Simulation summary

Si(111):H with one H on every top-layer Si atom, after uptake of 5.2 HF per nm², removal of one surface atom as SiF4(g), cell area 1.15 nm² | RPBE//r2SCAN+rVV10 (remark: not checked against measurements; a rebuilt layer, which a real surface needn't reach; an upper bound) | removal energy (at the easiest site found, with any ligands taken from the surface) -0.34 eV